First-principles data

PBE+D3(BJ) run on Hf3Sn3S6TeSe5 in P31m, #157 (remark: doubtful: the gap is so narrow that the bands may be inverted) finished: harmonic mean of the directional hole effective masses = 0.292 m₀
GGA-PBE run on alpha-elemental gallium, (0 1 0) face, 7.7 Å film finished: specific surface energy = 0.72 J m⁻²; vs experimental value: Ga (Cmce): mean surface energy = 0.767 J/m² (283 to 293 K)